According to MS-PBEl, lead substituting for gallium in Co<sub>7</sub>Ga in Fm-3m, No. 225 (1 in 4) has a near-Fermi-level density of states (DOS, window half-width ≈ 0.4 eV) of 0.712 states/eV per atom, a spin polarisation in the vicinity of the Fermi level of -41.22 %, a total spin magnetic moment of the cell of 44.17 Bohr magnetons and a maximum spin magnetic moment on a single atom of 1.635 Bohr magnetons.
At the SOGGA level, Fe substituting for Cu in RhCu2Al4 in Cmmm (1 in 8) shows a near-Fermi-level density of states (DOS, window half-width ≈ 0.4 eV) of 0.305 states/eV per atom and a spin polarisation in the vicinity of the Fermi level of -0.96 %.
At the DFT-PBEsol level, RuCu<sub>3</sub>S<sub>4</sub> in I-42m, No. 121 shows a near-Fermi-level density of states (DOS, window half-width ≈ 0.4 eV) of 0.473 states/eV per atom.
According to DFT-PBEsol, hafnium substituting for rhodium in RhSn<sub>2</sub> in I4/mcm, No. 140 (1 in 8) has a near-Fermi-level density of states (DOS, window half-width ≈ 0.4 eV) of 0.423 states/eV per atom.
At the hybrid DFT (HSE06) level, a neutral Ag vacancy (5-fold site) in LaAg2Al2 in P4/nmm (40-atom cell) shows a near-Fermi-level density of states (DOS, window half-width ≈ 0.4 eV) of 0.481 states/eV per atom.
According to DFT (r2SCAN), a neutral tin-on-rhodium antisite in Rh<sub>3</sub>Sn in P6<sub>3</sub>/mmc, No. 194 (24-atom cell) has a near-Fermi-level density of states (DOS, window half-width ≈ 0.4 eV) of 0.748 states/eV per atom.
At the v2-sregTM level, Mo3Al8 in C2/m shows a near-Fermi-level density of states (DOS, window half-width ≈ 0.4 eV) of 0.189 states/eV per atom.
At the HSE03 level, Co<sub>2</sub>NiAgAl<sub>4</sub> in Cmmm, No. 65 shows a near-Fermi-level density of states (DOS, window half-width ≈ 0.4 eV) of 0.329 states/eV per atom.
According to OFR2, fluorine substituting for oxygen (next to 1 Ir and 5 Li) in Li<sub>4</sub>IrO<sub>5</sub> in I4/m, No. 87 (20% F) (remark: doubtful: the average over energy may be far from the value at the Fermi level itself, and can even change the other way) has a near-Fermi-level density of states (DOS, window half-width ≈ 0.4 eV) of 0.472 states/eV per atom.
At the WC level, CrAl<sub>3</sub> in I4/mmm, No. 139 shows a near-Fermi-level density of states (DOS, window half-width ≈ 0.4 eV) of 0.465 states/eV per atom and a maximum spin magnetic moment on a single atom of 2.012 Bohr magnetons.
At the DFT (r2SCAN) level, iron substituting for tantalum in rock-salt tantalum(IV) carbide (1 in 16) (remark: doubtful) shows a near-Fermi-level density of states (DOS, window half-width ≈ 0.4 eV) of 0.332 states/eV per atom, a total spin magnetic moment of the cell of 3.641 Bohr magnetons and a maximum spin magnetic moment on a single atom of 3.377 Bohr magnetons.
At the DFT-PBEsol level, a neutral Cu vacancy (next to 1 Au and 11 Cu) in AuCu4 in Immm (35-atom cell) shows a near-Fermi-level density of states (DOS, window half-width ≈ 0.4 eV) of 0.301 states/eV per atom.
According to DFT (LDA), a neutral vacant copper site in Mg<sub>3</sub>Y<sub>2</sub>Cu in R-3m, No. 166 (24-atom cell) has a near-Fermi-level density of states (DOS, window half-width ≈ 0.4 eV) of 0.976 states/eV per atom.
At the DFT-PBEsol level, Be substituting for Al in WAl12 in Im-3 (4.17% Be) shows a near-Fermi-level density of states (DOS, window half-width ≈ 0.4 eV) of 0.382 states/eV per atom.
At the DFT (r2SCAN) level, a neutral vacant iron site in Sr<sub>3</sub>FeN<sub>3</sub> in P6<sub>3</sub>/m, No. 176 (28-atom cell) (remark: doubtful) shows a near-Fermi-level density of states (DOS, window half-width ≈ 0.4 eV) of 0.231 states/eV per atom, a total spin magnetic moment of the cell of 0.002 Bohr magnetons and a spin polarisation in the vicinity of the Fermi level of 2.37 %.
According to DFT-PBEsol, ordered Hf<sub>0.5</sub>Zr<sub>0.5</sub>Pd<sub>2</sub>In in P-6m2, No. 187 has a near-Fermi-level density of states (DOS, window half-width ≈ 0.4 eV) of 0.591 states/eV per atom.
According to TM, a neutral vacant tantalum site (site 2 of 4) in Ta<sub>15</sub>Ru in Pm-3m, No. 221 (32-atom cell) has a near-Fermi-level density of states (DOS, window half-width ≈ 0.4 eV) of 1.132 states/eV per atom.
At the hybrid DFT (HSE06) level, ordered Sc<sub>4</sub>Al<sub>0.5</sub>In<sub>0.5</sub>BiN<sub>2</sub> in Imm2, No. 44 shows a near-Fermi-level density of states (DOS, window half-width ≈ 0.4 eV) of 0.390 states/eV per atom.
At the DFT (r2SCAN) level, a neutral native antimony interstitial in Nb<sub>4</sub>GeC<sub>2</sub>Sb in P-6m2, No. 187 (32-atom cell) shows a near-Fermi-level density of states (DOS, window half-width ≈ 0.4 eV) of 0.443 states/eV per atom.
According to DFT-PBEsol, a neutral Sr vacancy in SrZn3Sb3 in R-3 (28-atom cell) has a near-Fermi-level density of states (DOS, window half-width ≈ 0.4 eV) of 0.451 states/eV per atom.
At the r²SCAN+SOC level, a neutral magnesium-on-silicon antisite (9-fold site) in MgScPt<sub>4</sub>Si<sub>2</sub> in Amm2, No. 38 (24-atom cell) shows a near-Fermi-level density of states (DOS, window half-width ≈ 0.4 eV) of 0.314 states/eV per atom.
According to MS-PBEl, C substituting for Se (site 2 of 2) in 4Hb-TaSe2 in P63/mmc (1 in 24) has a near-Fermi-level density of states (DOS, window half-width ≈ 0.4 eV) of 0.488 states/eV per atom.
According to r²SCAN+SOC, Sr<sub>2</sub>Ga<sub>6</sub>Al<sub>7</sub>Si in Immm, No. 71 (close pair) has a near-Fermi-level density of states (DOS, window half-width ≈ 0.4 eV) of 0.271 states/eV per atom.
At the DFT-PBEsol level, palladium substituting for iridium (13-fold site) in Ti<sub>2</sub>Ir<sub>6</sub>B in P4/mmm, No. 123 (1 in 24) shows a near-Fermi-level density of states (DOS, window half-width ≈ 0.4 eV) of 0.386 states/eV per atom.